First-principles data

We ran HSE06 on the (110) surface of RbKCdO2 (I4mm) (11.3 Å film) and found that its electron affinity is 1.78 eV. When the GaAlSb2 (1 1 0) surface (No. 122) (17.4 Å thick film) is calculated with r²SCAN, the electron affinity is 4.00 eV. When a free-standing 2D crystal of In3SeF7 is calculated with HISS (remark: doubtful), the electron affinity is 3.72 eV. When a free-standing 2D crystal of germanium(II) telluride is calculated with SOGGA (remark: doubtful), the electron affinity is 3.58 eV. When the Rb2TeCl2Br4 (1 0 1) surface (No. 87) (6.1 Å thick film) is calculated with rev-vdW-DF2, the electron affinity is 3.93 eV. We ran r²SCAN+D4 on the MgZn5O6 (1 0 0) surface (No. 12) (19.1 Å thick film) and found that its electron affinity is 3.47 eV. We ran HSE06 on the Ag2PdO2 (1 1 0) surface (No. 12) (8.5 Å thick film) and found that its electron affinity is 4.95 eV. When a (100)-oriented film of BaZnTiSe4 (thickness: approx. 12 Å, indexing: ordered cell) is calculated with TM, the electron affinity is 4.07 eV.